Calculated properties

Formula	Space group	Case	lab value	Functional	Remark	Result
BSeCl	No. 38	-1% uniaxial strain along [010]	-	HISS	-	theoretical minimum vertical band gap 3.309 eV
MgCaLi2Cl6	No. 146	-	-	DFT-PBEsol	-	volume per atom 21 Å³ per atom
ordered InAs0.8Sb0.2	No. 160	at 1.5 GPa	-	GFN1-xTB (tight binding)	-	volume per atom 29 Å³ per atom
3R-WS2	-	-	optical gap 2.07 eV (3R)	DD-r2SCANH+SOC	-	theoretical electronic band gap 1.5 eV
Al2InP3	No. 156	at 3 GPa	-	DFT-r2SCAN	-	volumetric strain -3.332 %
BiCaPO6	No. 149	-	-	MACE-MPA-0 (machine-learned potential)	without LO-TO splitting	highest Γ-point phonon frequency 659 cm^-1
ZnNi2Sc3	No. 123	-	-	BLYP	-	electronic DOS in a window of about ±0.2 eV centered on the Fermi energy 0.715 states/eV per atom
ordered Hg0.25Zn0.75Se0.75Te0.25	No. 156	-	-	optB88-vdW+SOC	-	theoretical electronic band gap 0.0 eV
Sn2Cu	No. 225	-	-	DFT-r2SCAN	doubtful	electronic DOS in a window of about ±0.2 eV centered on the Fermi energy 0.448 states/eV per atom; avg. Fermi velocity vF 11.48 10⁵ m/s
Mg3BN3	P63/m	-	-	DFT (LDA)	-	average electron effective mass 0.34 m₀
CuCaTeF	No. 129	-	-	DFT (LDA)	-	volume per atom 18 Å³ per atom
Ag2Au	I4/mmm	on the lattice of Pd2Au	-	AM05	-	electronic DOS in a window of about ±0.2 eV centered on the Fermi energy 0.266 states/eV per atom; avg. Fermi velocity vF 11.94 10⁵ m/s